| Compound | System | Functional | Largest C-Pt-N angle [degrees] |
|---|---|---|---|
| gaseous PtMe3(NH2) | name: amidotrimethylplatinum | ωB97X-D3(BJ) | 141 |